formula & space group & case & functional & remark & result & expt. \\
\hline
HfN$_{12}$Y$_{10}$ & I4mm & - & DFT-r2SCAN & - & bulk modulus under hydrostatic pressure 155 GPa; frequency of the highest optical mode at q = 0 neglecting LO–TO splitting 2145 1/cm & - \\
BeCoLa & P4/nmm & - & DFT-r2SCAN & - & calculated density 6.38 g/cm³; energy relative to the most stable decomposition products 199 meV per atom; cohesive energy E$_{c}$ 4.09 eV/atom & - \\
CuZn2AlSi2O8 & R3 & - & DFT-HSE06 & - & computed VBM–CBM gap 2.42 eV & - \\
Zr3Ni & Cmcm & - & DFT-r2SCAN & - & V/N 19.9 Å³ per atom & - \\
Al$_{20}$Li$_{2}$Mg & I4/mmm & - & DFT-r2SCAN & - & ΔE$_{f}$ -0.01 eV/atom & - \\
Co2TeO6 & P42/mnm & - & DFT-r2SCAN & - & V/N 9.6 Å³ per atom & - \\
BiRu$_{4}$Zr$_{3}$ (001) & P4/mmm & - & r2SCAN+rVV10 & - & WF 4.20 eV & - \\
Ga$_{3}$N$_{4}$Sc (010) & Cm & - & DFT-r2SCAN & - & E$_{surf}$ 1.60 J m⁻² & - \\
HgMo$_{2}$O$_{7}$ & Cmc2$_{1}$ & - & r2SCAN+D4 & - & B$_{0}$ 55 GPa & - \\
rock-salt ZnS & Fm-3m & - & the Wannier-Mott model (on r2SCAN's masses and permittivity) & by the Wannier-Mott model & computed E$_{b}$ of the optical-gap exciton 0.03 eV & - \\
La2Pd & C2/m & interstitial H & BEEF-vdW & - & binding energy of an extra hydrogen atom to the host lattice 0.81 eV; lattice volume expansion due to a single hydrogen interstitial 6.0 Å3; ΔM$_{tot}$ of the cell on adding one H atom 0.00 Bohr magnetons & - \\
BaCaGe$_{2}$Ni$_{3}$ (101) & Pmma & no spin & DFT-r2SCAN & - & E$_{surf}$ 0.97 J m⁻² & - \\
BiNaTa$_{4}$ & P4/nmm & - & DFT-r2SCAN & - & ΔE$_{f}$ -0.03 eV/atom & - \\
HfW2B3 & Pnma & - & DFT-r2SCAN & - & calculated density 14.57 g/cm³; energy relative to the most stable decomposition products 101 meV per atom; cohesive energy E$_{c}$ 7.38 eV/atom; density of states at the Fermi level 0.33 per eV per atom & - \\
RaS$_{4}$Se$_{3}$ & P3 & - & r2SCAN+rVV10 & - & V/N 28.9 Å³ per atom & - \\
NiO$_{8}$P$_{2}$Ti & C2/m & - & DFT-r2SCAN & - & V/N 10.7 Å³ per atom & - \\
HfLu$_{2}$S$_{6}$Sn & C2/m & - & r2SCAN+rVV10 & - & B$_{0}$ 47 GPa & - \\
sodium digermanate (Na$_{2}$Ge$_{2}$O$_{5}$) & Pbca & - & DFT-r2SCAN & - & B$_{0}$ 42 GPa & - \\
LuZrN2 & Pmma & - & DFT-PBEsol & - & ΔE$_{f}$ -1.94 eV/atom & - \\
InGeAsO6 & P42nm & (100) surface & band alignment in G0W0 (on r2SCAN's bands) & a learned potential puts a cut that couldn't be used 0.10 J/m² lower & quasiparticle ionisation energy (IE) from G_0W_0 9.36 eV; EA (G0W0, most stable surface) 6.44 eV & - \\
n = 2 Ruddlesden–Popper O$_{7}$Sr$_{3}$Ti$_{2}$ & - & - & DFT-HSE06 & - & computed VBM–CBM gap 3.47 eV & band gap 3.2 eV (layered perovskite) \\
Li$_{5}$P$_{3}$Ti (101) & Imm2 & - & DFT-r2SCAN & may be polar & E$_{surf}$ 0.71 J m⁻² & - \\
Ba$_{5}$Br$_{2}$In$_{4}$Sn$_{4}$ & R$\bar{3}$m & - & r2SCAN+rVV10 & - & weighted surface energy γ̄ (Wulff shape) 0.34 J m⁻²; Wulff area fraction of the main facet family 64 %; flatness of the equilibrium crystal habit 3.83; Wulff shape elongation 1; degree of sphericity of the equilibrium crystal habit 0.69; formation energy of a 5 nm nanoparticle -0.933 eV/atom & - \\
Dy$_{12}$O$_{41}$Si$_{11}$Ti & Cm & - & DFT-HSE06 & 4f levels left out & computed VBM–CBM gap 5.09 eV & - \\